formula  symmetry  case  functional  remark  ¹³⁹La Fermi contact hyperfine coupling [MHz]  axial component T of the ¹³⁹La A-tensor (A∥ = a_iso + 2T) [MHz]
hexagonal La2O3  P-3m1  vacancy of O next to a vacancy of O, charge -2, spin 1, on the O site with 6 La at a mean 2.73 Å and the O site with 4 La at a mean 2.39 Å, about Cs symmetry, nucleus: La with 5 O at 2.35 to 2.88 Å, 3.81 Å from the atom with the most spin, mean of 2 alike  DD-PBE0 on HSE06 geometries  hardly checked against measurements for such a metal; the orbital term is left out, and may be large; the isotropic part lacks core polarization  -4.69  8.40